compound & symmetry & system & method & remark & result \\
\hline
O3V & P6_322 & - & SCAN & doubtful: the run may have ended in a false, metastable or unconverged electronic or spin state & average DOS within approximately ±0.2 eV of the Fermi level 0.872 states/eV per atom; maximum spin magnetic moment on a single atom 0.000 μ_B \\
Cu4SnPbS6 & Cm & - & r2SCAN meta-GGA & - & mean distance between the S site and its first-shell neighbors 2.365 Å \\
SnTe & Pnma & - & r2SCAN meta-GGA & - & min. optical phonon freq. at Γ (imag. as negative) 28.69 cm⁻¹ \\
BGe & Iba2 & - & DFT-LDA & - & cell volume per atom 13 Å^3/atom \\
AsCuFSr & P4/nmm & - & r²SCAN+rVV10 & - & cell volume per atom 18 Å^3/atom \\
Ca2CuNi2 & Immm & - & DFT (PBEsol) & - & min. optical phonon freq. at Γ (imag. as negative) 116.9 cm⁻¹; electron-phonon coupling parameter 0.169; mean free path le of conduction electrons at 300 K 13.66 nm \\
Sc3InGaN5 & R3m & - & MS1 & - & cell volume per atom 11 Å^3/atom \\
ScIn2AlO6 & C2/m & - & MACE-MPA-0 (machine-learned potential) & - & min. optical phonon freq. at Γ (imag. as negative) 55.82 cm⁻¹ \\
wurtzite CdTe & P6_3mc & +2% (11-20) biaxial strain & PBEsol+D3(BJ) & - & E_strain 5.137 meV atom⁻¹; average in-plane normal stress (+ tensile, − compressive) 1.250 GPa \\
Cd2O8Sn3 & C2/m & 4.5 GPa & HSE06 hybrid DFT & - & cell volume per atom 13 Å^3/atom \\
AgCdGaSe3 & Cm & - & r2SCAN meta-GGA & doubtful: the gap is so narrow that the bands may be inverted & mh* (harmonic average over directions) 0.812 m0 \\
Br5Ca2ClLi2 & P1 & - & HSE06 hybrid DFT & - & mh* (harmonic average over directions) 1.330 m0; shear modulus (VRH average) 10.36 GPa; isotropic Young's modulus in the Voigt–Reuss–Hill (VRH) scheme 26.72 GPa; highest Γ-point phonon frequency of the simulation cell 261.1 cm⁻¹; mixing enthalpy with respect to R3c LiCaCl3 and R3c LiCaBr3 2.377 meV atom⁻¹; Poisson's ratio (Voigt–Reuss–Hill average) 0.289 \\